According to r²SCAN, CdHg4SeTe4 [P1, triclinic] has an E_form of -0.28 eV/atom.
At the PBEsol level, WAlO4 [C2/m, monoclinic] shows an E_form of -2.55 eV/atom.
According to PET-OMat-S (machine-learned potential), CuGaAl [P4/nmm, tetragonal] has an E_form of -0.14 eV/atom.
According to optPBE-vdW, Ta5WC6 [C2/m, monoclinic] (remark: doubtful: it includes the strain energy of another functional's geometry) has an E_form of -0.52 eV/atom.
According to r²SCAN, Ti2RhS4 [C2/m, monoclinic] has an E_form of -1.34 eV/atom.
Experimentally, Al2Se3 (phase not stated) has a formation enthalpy of -135 kcal/mol, or -1.17 eV/atom (298 K). According to r2SCAN+D3(BJ), Al2Se3 [P3m1] has an E_form of -0.98 eV/atom.
According to PET-OMAD-S (machine-learned potential), SbPS3 [Pmn21] (remark: doubtful: it includes the strain energy of another functional's geometry) has an E_form of -0.15 eV/atom.
According to MS-PBEl, Ru4IrNiAl4 [P4mm, tetragonal] (remark: doubtful: it includes the strain energy of another functional's geometry) has an E_form of -0.52 eV/atom.
At the PET-OMat-S (machine-learned potential) level, B3PN2 [Cmcm, orthorhombic] (remark: doubtful: it includes the strain energy of another functional's geometry) shows an E_form of -0.61 eV/atom.
According to PBEsol, Zr4Si5Ge3 [Cm, monoclinic] has an E_form of -0.72 eV/atom.
At the r²SCAN level, CoPt3Ni3 [Imm2, orthorhombic] shows an E_form of -0.08 eV/atom.
According to PBEsol, Zn5TeS2Se2 [P1, triclinic] has an E_form of -0.66 eV/atom.